## Sr2BiZnO5 in Cmc21
r2SCAN meta-GGA results
shear modulus: 47.6 GPa
E-modulus: 123 GPa
lateral contraction ratio ν: 0.30
density ρ: 6.77 g/cc
inverse volume compressibility: 96.9 GPa
universal anisotropy: 0.49

## RuIrF6 in P312
r2SCAN meta-GGA results
shear modulus: 39.4 GPa
E-modulus: 106 GPa
lateral contraction ratio ν: 0.34
density ρ: 7.15 g/cc
inverse volume compressibility: 113 GPa
universal anisotropy: 1.2

## orthorhombic Ga₂Al₂Sb₂O₉ in Pbam
r2SCAN meta-GGA results
shear modulus: 69.7 GPa
E-modulus: 175 GPa
lateral contraction ratio ν: 0.26
density ρ: 5.30 g/cc
inverse volume compressibility: 119 GPa
universal anisotropy: 0.39

## orthorhombic La₆Zn₅Ga in Cmmm
r2SCAN meta-GGA results
shear modulus: 26.5 GPa
E-modulus: 67.6 GPa
lateral contraction ratio ν: 0.27
density ρ: 6.41 g/cc
inverse volume compressibility: 49.6 GPa
universal anisotropy: 0.72